Simulation summary

Crystal & Symmetry & Theory & Result \\
\hline
Zr4InSn & P4/mcc, No. 124 & r²SCAN & total DOS at the Fermi energy calculated with SOC 0.72 per eV per atom \\
Rb2BiHBr6 & Cm, No. 8 & r2SCAN+rVV10 shifted to the HSE06 gap & refractive index at 589 nm for light polarized at 62° to a 1.97; refractive index n_b at 589 nm 2.01; n (λ = 589 nm, E at 19° to c) 2.16 \\